SiO2 (amorphous, surface OH: 4.1 nm⁻²), band of the Si-O stretch of O bonded to Hf and Si (mixed with the antisymmetric Hf-O stretch of O bonded to Hf and Si; the 2nd highest in wavenumber of 3 such; one mode per cell) at the reacting site after the step O-H* + (O)2HfCl2* → (O)3HfCl* + HCl (earlier: HfCl4 binds at O-H and loses Cl as HCl, then the grafted group loses Cl as HCl to another O-H), simulation cell of 1.5 nm² | r²SCAN+rVV10 (remark: such values missed their lab check in r2SCAN+rVV10; one small patch, and a learned potential made the glass; the product may have lower forms) | harmonic wavenumber: 996 cm-1 | harmonic wavenumber with D in place of H: 996 cm-1